First-principles data

| formula | symmetry | case | functional | result |
|---|---|---|---|---|
| Ge1 Ta2 Ti1 | Cmcm, no. 63 | - | r²SCAN | Debye temperature from elastic constants 283.3 K |
| Cd2MgSSe2 | P-3m1 | - | PET-OMAD-S (machine-learned potential) | wavenumber of the lowest-lying optical phonon at the Brillouin zone centre (negative if imaginary) 64.64 1/cm |
| As3 Ge1 In1 Zn1 | Cm, no. 8 | -1.5% biaxial strain in the (001) plane | r²SCAN | V/N 24.0 Å³/atom |
| As1 P3 Sc8 Te4 | R3̄m, no. 166 | - | HSE | N(E) within ~0.4 eV of E_F 0.343 states/eV per atom |
| Ta3 W1 | Immm, no. 71 | +1.8% shear strain between [100] and [010] | r²SCAN | average distance from each atom to its closest neighbor 2.772 Å; minimum first-shell distance around W 2.761 Å; longest W–X distance (X = first-shell neighbor) 2.853 Å |
| Nb10 Pb7 | P3̄1m, no. 162 | - | HISS | V/N 20.6 Å³/atom |
| Al1 La2 Si2 | Immm, no. 71 | on the lattice of Sc2AlSi2 | r2SCAN+SOC | calculated band gap 0.00 eV |
| Pb1 Pd1 S1 | Pca2₁, no. 29 | - | r²SCAN | N(E) within ~0.4 eV of E_F 0.259 states/eV per atom; G_Hill 34.62 GPa; VRH Young's modulus 92.24 GPa; Poisson's ratio (Hill) 0.332; polycrystalline longitudinal elastic wave velocity v_l 3.872 km s⁻¹; transverse acoustic velocity v_T in polycrystalline form 1.940 km s⁻¹ |
| Co7 Cu1 Ni2 | P3m1, no. 156 | - | r²SCAN | N(E) within ~0.2 eV of E_F 0.677 states/eV per atom; near-E_F spin polarization -61.50 %; largest single-site spin moment (m_max) 1.887 μ_B |
| InPd2SnBi | C2/m | - | HSE | N(E) within ~0.2 eV of E_F 0.334 states/eV per atom |
| S1 Se5 Sn5 Te4 | P3m1, no. 156 | -1% biaxial strain in the (0001) plane | DFT-LDA | N(E) within ~0.4 eV of E_F 0.311 states/eV per atom |
| Ag3 La1 O4 | Pm3̄n, no. 223 | on the lattice of LaCu3O4 | r²SCAN | N(E) within ~0.4 eV of E_F 0.290 states/eV per atom |